Compound; Space group; Case; Method; Remark; A(⁹¹Zr) principal value (smallest in magnitude) [MHz]; Zirconium-91 principal hyperfine coupling (intermediate in magnitude) [MHz]; Zirconium-91 principal hyperfine coupling (largest in magnitude) [MHz]
m-zirconium oxide; -; defect pair of a missing O atom and a C substitutional on O, charge +1, spin 1/2, on the O site with 4 Zr at a mean 2.21 Å and the O site with 3 Zr at a mean 2.09 Å, about C1 symmetry, nucleus: Zr with 6 O at 2.06 to 2.32 Å and 1 C at 2.39 Å, 2.39 Å from the atom with the most spin; HSE06; "this charge is never the stable one; the isotropic part is numerically unsure by about 3 MHz; the isotropic part lacks core polarization"; -12.2; -14.4; -30.8
hafnium zirconate; Pc, No. 7; N substitutional on O, polar orthorhombic phase, Hf and Zr in alternate (001) planes, charge +2, spin 1/2, on the O site with 2 Hf and 1 Zr at a mean 2.11 Å, about C1 symmetry, nucleus: Zr with 7 O at 2.02 to 2.45 Å, 3.25 Å from the atom with the most spin; HSE06; "the isotropic part is numerically unsure by about 3 MHz; the isotropic part lacks core polarization"; -11.0; -11.2; -17.7